First-principles data

a single gas-phase pair of neutral Al and Au atoms (lowest electronic state found, spin-unrestricted) was studied in scalar-relativistic r2SCAN, where its expectation value of the total spin-squared operator S² at r = 1.2 Å equals 2.01, its expectation value of the total spin-squared operator S² at r = 1.3 Å equals 0.00, its expectation value of the total spin-squared operator S² at r = 1.4 Å equals 0.00, its expectation value of the total spin-squared operator S² at r = 1.5 Å equals 0.00, its expectation value of the total spin-squared operator S² at r = 1.6 Å equals 0.00 and its expectation value of the total spin-squared operator S² at r = 1.8 Å equals 0.00.

Within scalar-relativistic r2SCAN, an isolated pair of neutral Cl and Nb atoms (lowest electronic state found, spin-unrestricted) is found to have an expectation value of the total spin-squared operator S² at r = 0.25 Å of 2.08, an expectation value of the total spin-squared operator S² at r = 0.3 Å of 2.04, an expectation value of the total spin-squared operator S² at r = 0.35 Å of 6.00, an expectation value of the total spin-squared operator S² at r = 0.4 Å of 0.00, an expectation value of the total spin-squared operator S² at r = 0.45 Å of 0.00 and an expectation value of the total spin-squared operator S² at r = 0.5 Å of 0.00.

a single gas-phase pair of neutral Al and Cu atoms (lowest electronic state found, spin-unrestricted) was studied in scalar-relativistic r2SCAN, where its expectation value of the total spin-squared operator S² at r = 0.5 Å equals 2.01, its expectation value of the total spin-squared operator S² at r = 0.6 Å equals 2.01, its expectation value of the total spin-squared operator S² at r = 0.7 Å equals 6.00, its expectation value of the total spin-squared operator S² at r = 0.8 Å equals 2.59, its expectation value of the total spin-squared operator S² at r = 0.9 Å equals 2.09 and its expectation value of the total spin-squared operator S² at r = 1 Å equals 2.01.

Within scalar-relativistic r2SCAN, a single gas-phase pair of neutral Ar and K atoms (lowest electronic state found, spin-unrestricted) is found to have an expectation value of the total spin-squared operator S² at r = 2.8 Å of 0.75, an expectation value of the total spin-squared operator S² at r = 3 Å of 0.75, an expectation value of the total spin-squared operator S² at r = 3.25 Å of 0.75 and an expectation value of the total spin-squared operator S² at r = 3.5 Å of 0.75.

a single gas-phase pair of neutral Hg and Tl atoms (lowest electronic state found, spin-unrestricted) was studied in scalar-relativistic r2SCAN, where its expectation value of the total spin-squared operator S² at r = 2.8 Å equals 0.75.

a single gas-phase pair of neutral La and Tl atoms (lowest electronic state found, spin-unrestricted) was studied in scalar-relativistic r2SCAN, where its expectation value of the total spin-squared operator S² at r = 0.9 Å equals 6.01, its expectation value of the total spin-squared operator S² at r = 1 Å equals 0.87, its expectation value of the total spin-squared operator S² at r = 1.1 Å equals 0.00, its expectation value of the total spin-squared operator S² at r = 1.2 Å equals 0.00, its expectation value of the total spin-squared operator S² at r = 1.3 Å equals 0.00 and its expectation value of the total spin-squared operator S² at r = 1.4 Å equals 0.00.

a single gas-phase pair of neutral Mg and Cs atoms (lowest electronic state found, spin-unrestricted) was studied in scalar-relativistic r2SCAN, where its expectation value of the total spin-squared operator S² at r = 1.8 Å equals 0.79, its expectation value of the total spin-squared operator S² at r = 2 Å equals 0.79, its expectation value of the total spin-squared operator S² at r = 2.2 Å equals 0.79, its expectation value of the total spin-squared operator S² at r = 2.4 Å equals 0.79, its expectation value of the total spin-squared operator S² at r = 2.6 Å equals 0.78 and its expectation value of the total spin-squared operator S² at r = 2.8 Å equals 0.78.

Within scalar-relativistic r2SCAN, a single gas-phase pair of neutral Ne and Rb atoms (lowest electronic state found, spin-unrestricted) is found to have an expectation value of the total spin-squared operator S² at r = 0.2 Å of 3.75, an expectation value of the total spin-squared operator S² at r = 0.25 Å of 3.75, an expectation value of the total spin-squared operator S² at r = 0.3 Å of 3.75, an expectation value of the total spin-squared operator S² at r = 0.35 Å of 0.75, an expectation value of the total spin-squared operator S² at r = 0.4 Å of 0.75 and an expectation value of the total spin-squared operator S² at r = 0.45 Å of 0.75.